Computed values

1. triclinic LuSc₅Se₄P₄ (P-1): PBEsol formation energy -1.38 eV per atom